Task: estimate the r2SCAN+U result for rhombohedral Sr6YCr(BO3)6 (R-3, #148).
Answer: rate of change of the band gap with pressure 17.2 meV/GPa, calculated ∂Eg/∂(ln V) -1.53 eV, calculated rate of change of the minimum vertical gap with the natural logarithm of volume -1.39 eV, d ln M/d ln V 0.07 and bulk modulus (K) 89.0 GPa

Task: estimate the DFT (r2SCAN) result for Ag2PdF5 (C2/c).
Answer: rate of change of the band gap with pressure -25.6 meV/GPa, calculated ∂Eg/∂(ln V) 1.41 eV, calculated rate of change of the minimum vertical gap with the natural logarithm of volume 1.77 eV, d ln M/d ln V 1.11 and bulk modulus (K) 55.1 GPa

Task: estimate the r2SCAN+rVV10 result for tetragonal ammonium tetrafluoroaluminate (P4_2/mbc, #135).
Answer: rate of change of the band gap with pressure 102 meV/GPa, calculated ∂Eg/∂(ln V) -6.37 eV, calculated rate of change of the minimum vertical gap with the natural logarithm of volume -6.37 eV and bulk modulus (K) 62.4 GPa

Q: What does r2SCAN+rVV10 give for Na2MnGe2Se6 (I4/mcm)?
A: The rate of change of the band gap with pressure is -50.2 meV/GPa, the calculated ∂Eg/∂(ln V) is 1.03 eV, the calculated rate of change of the minimum vertical gap with the natural logarithm of volume is 0.90 eV, the d ln M/d ln V is 0.05 and the bulk modulus (K) is 20.6 GPa.

Task: estimate the r2SCAN+rVV10 result for VOCl3 (Pnma).
Answer: rate of change of the band gap with pressure -160 meV/GPa, calculated ∂Eg/∂(ln V) 1.48 eV, calculated rate of change of the minimum vertical gap with the natural logarithm of volume 1.48 eV and bulk modulus (K) 9.2 GPa

Task: estimate the r2SCAN+U result for Cu2CoF6 (Cc).
Answer: rate of change of the band gap with pressure -29.0 meV/GPa, calculated ∂Eg/∂(ln V) 1.45 eV, calculated rate of change of the minimum vertical gap with the natural logarithm of volume 1.40 eV, d ln M/d ln V 0.05 and bulk modulus (K) 49.8 GPa

Task: estimate the DFT (r2SCAN) result for orthorhombic RhPS (Pca2_1, #29).
Answer: rate of change of the band gap with pressure 22.2 meV/GPa, calculated ∂Eg/∂(ln V) -3.78 eV, calculated rate of change of the minimum vertical gap with the natural logarithm of volume -2.71 eV and bulk modulus (K) 170 GPa

Task: estimate the r2SCAN+U result for orthorhombic SrCuNi2F8 (Cmmm, #65).
Answer: rate of change of the band gap with pressure -33.3 meV/GPa, calculated ∂Eg/∂(ln V) 2.80 eV, calculated rate of change of the minimum vertical gap with the natural logarithm of volume 2.80 eV, d ln M/d ln V 0.06 and bulk modulus (K) 84.2 GPa

Task: estimate the r2SCAN+rVV10 result for triclinic C20H30MnN16O4S2 (P-1, #2).
Answer: rate of change of the band gap with pressure -42.2 meV/GPa, calculated ∂Eg/∂(ln V) 0.56 eV, calculated rate of change of the minimum vertical gap with the natural logarithm of volume 0.55 eV, d ln M/d ln V -0.02 and bulk modulus (K) 13.3 GPa

Q: What does DFT (r2SCAN) give for trigonal BaPbTeO6 (P312, #149)?
A: The rate of change of the band gap with pressure is 46.2 meV/GPa, the calculated ∂Eg/∂(ln V) is -3.54 eV, the calculated rate of change of the minimum vertical gap with the natural logarithm of volume is -3.42 eV and the bulk modulus (K) is 76.6 GPa.

Task: estimate the DFT (r2SCAN) result for tetragonal Na5Nd4Si4O16F (I-4, #82) (remark: 4f levels left out).
Answer: rate of change of the band gap with pressure 62.7 meV/GPa, calculated ∂Eg/∂(ln V) -6.37 eV, calculated rate of change of the minimum vertical gap with the natural logarithm of volume -6.35 eV and bulk modulus (K) 102 GPa

Q: What does r2SCAN+U+rVV10 give for beta-titanium tribromide?
A: The rate of change of the band gap with pressure is -26.6 meV/GPa, the calculated ∂Eg/∂(ln V) is 0.36 eV, the calculated rate of change of the minimum vertical gap with the natural logarithm of volume is 0.36 eV, the d ln M/d ln V is 0.21 and the bulk modulus (K) is 13.5 GPa.